{"formula": "otherwise clean GaN(11-20) surface", "case": "reaction Cl* + H* → HCl(g) (recombinative desorption) at two bonded surface atoms (Ga-Cl and N-H), periodic surface cell, 1.14 nm²", "xc": "r²SCAN+rVV10", "remark": "other bonds change too; the saddle covers only part of the step", "Bader charge of the reacting N atom at the transition state [e]": -1.60, "Bader charge of the reacting Ga atom at the transition state [e]": 1.61, "Bader charge of the reacting H atom at the transition state [e]": 0.35, "Bader charge of the reacting Cl atom at the transition state [e]": -0.33}
{"formula": "hydroxylated α-cristobalite SiO2(101) (4.9 OH/nm², single silanols)", "case": "etch step (*NH)SiF2(CH3) + H2O(g) → *NH2 + SiF2(CH3)(OH)(g) (H2O breaking the last Si-N back bond), supercell cross-section 1.63 nm²", "xc": "r²SCAN+rVV10", "remark": "charges from the smooth valence density", "Bader charge of the reacting N atom at the transition state [e]": -1.89, "Bader charge of the reacting Si atom at the transition state [e]": 3.11, "Bader charge of the reacting O atom at the transition state [e]": -1.35, "Bader charge of the reacting H atom at the transition state [e]": 0.58}
{"formula": "β-Si3N4(0001) terminated with 6.0 NH2 and 6.0 NH groups per nm²", "case": "reaction N-H* + N-InMe2* → (N)2InMe* + CH4 (later ligand exchange; following N-H* + InMe3 → N-InMe2* + CH4; the grafted In is bonded to one N and two NH2 of the surface), slab area 1.50 nm² per cell", "xc": "r²SCAN+rVV10", "remark": "charges from the smooth valence density", "Bader charge on the reacting N atom in the transition state [e]": -1.69, "Bader charge on the reacting H atom in the transition state [e]": 0.37, "Bader charge on the reacting In atom in the transition state [e]": 1.53, "Bader charge on the reacting C atom in the transition state [e]": -0.33}
{"formula": "clean AlN(10-10)", "case": "reaction AlCl3(g) → AlCl2* + Cl* (dissociative adsorption; AlCl2 goes to the N atom and Cl to the Al atom) at two top atoms that face each other across a trough (bare Al and bare N), 1.23 nm² cell", "xc": "r²SCAN+rVV10", "remark": "charges from the smooth valence density", "Bader charge on the reacting N atom in the transition state [e]": -2.38, "Bader charge on the reacting Cl atom in the transition state [e]": -0.84}